DFT results

HSE06 run on ordered Sn0.25Si0.75 (space group Cm) finished: cell volume per atom = 23 Å^3/atom
r2SCAN+D3(BJ) run on HfZr2S2Se4 (space group P3m1), at 6 GPa finished: cell volume per atom = 22 Å^3/atom
LDA run on InSbSe3 (space group Cmc21), +3% uniaxial strain along [100] finished: cell volume per atom = 26 Å^3/atom
SG4 run on Cu2SiS3 (space group Cmc2_1), -2% [100] uniaxial strain finished: cell volume per atom = 17 Å^3/atom
PBEsol run on OsRuP4 (space group P2/m) finished: cell volume per atom = 14 Å^3/atom
r2SCAN run on PtCo3Si8 (space group Pm-3m) finished: cell volume per atom = 13 Å^3/atom
PBEsol run on AlInO3 (space group R-3) finished: cell volume per atom = 11 Å^3/atom
N12 run on ordered GaP0.8Sb0.2 (space group Cm) finished: cell volume per atom = 21 Å^3/atom
r2SCAN+D4+SOC run on Zn4S3Se (space group P-4m2), at 16 GPa finished: cell volume per atom = 17 Å^3/atom
PBEsol run on GaAlSe5 (space group I-4), external pressure of 1.5 GPa finished: cell volume per atom = 23 Å^3/atom
PBEsol run on HgPb7Te8 (space group Pmmm) finished: cell volume per atom = 33 Å^3/atom
PBEsol run on CdCsSbCl6 (space group P312) finished: cell volume per atom = 35 Å^3/atom
PET-OMAD-S (machine-learned potential) run on ordered Sn0.6Si0.4 (space group Imm2) finished: cell volume per atom = 28 Å^3/atom
r2SCAN+D3(BJ) run on SrBi2O4 (space group C2/m) finished: cell volume per atom = 18 Å^3/atom
r2SCAN run on Ba2AuSb (space group Fm-3m) finished: cell volume per atom = 35 Å^3/atom
HISS+SOC run on Au2Ag3Ca (space group Imm2) finished: cell volume per atom = 20 Å^3/atom
PET-OMAD-S+D3(BJ) (machine-learned potential) run on InAlSe2 (space group Cm) (remark: doubtful: it relaxed to a cell whose proportions differ from the given one's by over 8%) finished: cell volume per atom = 24 Å^3/atom
LDA run on ordered Tl2S0.5Se0.5 (space group C2/m) finished: cell volume per atom = 29 Å^3/atom
LDA run on TiHf2Hg (space group P4/mmm) finished: cell volume per atom = 19 Å^3/atom
PBEsol run on Ba4La2AlInO2 (space group I4/mmm) finished: cell volume per atom = 29 Å^3/atom
r2SCAN run on Bi2Ni (space group C2/m), external pressure of 1 GPa finished: cell volume per atom = 24 Å^3/atom
HSE06 run on potassium hexafluoroplumbate(IV) (space group P-3m1) finished: cell volume per atom = 17 Å^3/atom
HSE06 run on ScYCTe (space group P-3m1) finished: cell volume per atom = 20 Å^3/atom
PET-OMAD-S (machine-learned potential) run on In4AlP4Sb (space group Imm2) finished: cell volume per atom = 26 Å^3/atom